## Fr4Zn2Cd2Sb3As (Imm2)
DFT-r2SCAN results
transverse speed of sound in a polycrystal: 1.512 km/s
elastic Debye temperature: 147.7 K

## Rb2TeSeS4 (P1)
DFT-PBEsol results
transverse speed of sound in a polycrystal: 1.416 km/s
elastic Debye temperature: 151.2 K

## Cd4SnGe3As8 (I-4m2)
PET-OMAD-S (machine-learned potential) results
transverse speed of sound in a polycrystal: 2.034 km/s
elastic Debye temperature: 229.3 K

## monoclinic Pd3Ti2ZrGeSi2 (Cm)
SevenNet-l3i5 (machine-learned potential) results
transverse speed of sound in a polycrystal: 2.301 km/s
elastic Debye temperature: 295.7 K